Simulation summary

β-Si₃N₄(0001) with 6.0 NH₂/nm² and 6.0 NH/nm², band of the antisymmetric deformation of CH3 bonded to C (mixed with the antisymmetric deformation of CH3 bonded to N; scissor of CH2 bonded to C and N; 7 modes per cell) at the reacting site after the step N-H* + Hf(NEtMe)4 → N-Hf(NEtMe)3* + HNEtMe, 1.5 nm² cell
functional: r2SCAN+rVV10
remark: not checked against measurements; the product may have lower forms
absolute IR intensity A per cell (E-field perpendicular to the surface): 16 km/mol

clean Si(001)-2×1, band of the rock of GeH3 bonded to Si (mixed with the motion of the slab's own bonds; 2 modes per cell) at the reacting site after the step GeH4(g) → GeH3* + H* (at the two atoms of one dimer (bare Si and bare Si)), 2.4 nm² cell
functional: PBEsol
remark: not checked against measurements; the product may have lower forms; rough, from few k-points
infrared band strength per cell, summed over the two in-plane axes: 15 km/mol

SiO₂ (amorphous, surface OH: 4.1 nm⁻²), band of the O-H stretch of hydrogen-bonded OH bonded to Si (the highest in wavenumber of 3 such; one mode per cell) at the reacting site after the step O-H* + Hf(NEtMe)4 → O-Hf(NEtMe)3* + HNEtMe, 1.5 nm² cell
functional: r2SCAN+rVV10
remark: not checked against measurements; one small patch, and a learned potential made the glass; the product may have lower forms
absolute IR intensity A per cell (E-field perpendicular to the surface): 19 km/mol

(OH + H)/Ge(100)-(2×1) with one pair on every dimer and all pairs oriented alike along the row, band of the bend of OH bonded to Ge (the lower in wavenumber of 2 such; one mode per cell) at the reacting site after the step O-H* + Hf(NEtMe)4 → O-Hf(NEtMe)3* + HNEtMe, 1.3 nm² cell
functional: PBEsol
remark: not checked against measurements; the product may have lower forms
absolute IR intensity A per cell (E-field perpendicular to the surface): 19 km/mol